Simulation summary

delafossite LaCuO2 [R-3m] by HSE06 -> calculated smallest valence-to-conduction band separation at the same k-point 3.94 eV, calculated SOC-corrected band gap 3.86 eV